Simulation summary

compound  space group  system  theory  remark  result
tetragonal Au2VTi5  P-4m2, tetragonal  -  LDA  -  E_f -0.4 eV atom⁻¹
trigonal Ba5Sb4O15  P-3m1, trigonal  -  r2SCAN  -  volume 14 Å^3/atom
rhombohedral BeK2Cs2Sb2  R-3m, rhombohedral  -  PBEsol  -  E_f -0.3 eV atom⁻¹
rhombohedral Mg5HgS4Te2  R3, rhombohedral  -  PET-MAD-S 1.6+D3(BJ) (machine-learned potential)  -  C44 15.63 GPa; isotropic Poisson ratio (VRH) 0.339; longitudinal wave velocity of the polycrystalline aggregate 4.397 km s⁻¹; S-wave velocity of the polycrystalline material 2.168 km s⁻¹; elastic-constant Debye temperature TD 244.4 K
tetragonal Sn2Zr3Sc  P-4m2, tetragonal  -  AM05  -  density of states within about 0.2 eV of the Fermi energy 0.905 states/eV per atom
NiAs-type chromium(II) selenide  P6_3/mmc, hexagonal  -  HSE06  not the ground state  lowest zone-center optical phonon frequency (negative if imaginary) -395.8 cm-1
orthorhombic AlNiZr2  Pmm2, orthorhombic  -  PBEsol  -  volume 18 Å^3/atom
Rh2PtIn  P4/mmm  -  PBEsol  -  bulk resistivity at room temperature 11 μΩ cm
orthorhombic Be2PN3  Cmc2_1, orthorhombic  at 2.5 GPa  PBEsol  -  calculated min. direct gap 4.896 eV
TiNbVW  F-43m  at 6 GPa  MACE-MPA-0 (machine-learned potential)  without LO-TO splitting  highest Γ-point phonon frequency 263 cm-1
monoclinic MgCu2SiSe2Te2  C2, monoclinic  -  r2SCAN  -  volume 25 Å^3/atom
rhombohedral SnCuGe2O6  R3, rhombohedral  -  r2SCAN+rVV10  -  calculated band gap Eg 0.0 eV
trigonal Zn3HgMg2Te6  P3m1, trigonal  -  optB88-vdW  -  calculated min. direct gap 0.482 eV
tetragonal GaMoNbSc  P4mm, tetragonal  -0.5% biaxial strain in the (110) plane  r2SCAN+rVV10  -  density of states within about 0.2 eV of the Fermi energy 0.660 states/eV per atom; avg. Fermi velocity vF 3.323 10⁵ m/s; total energy per atom referenced to zero strain 0.593 meV/atom; mean in-plane stress σ∥ (positive = tensile) -1.038 GPa
Sc2HfN3  Immm  -  r2SCAN  -  volume 11 Å^3/atom
rhombohedral magnesium cyanamide  R-3m, rhombohedral  -2% biaxial strain in the (0001) plane  r2SCAN  -  total energy per atom referenced to zero strain 5.252 meV/atom; mean in-plane stress σ∥ (positive = tensile) -4.024 GPa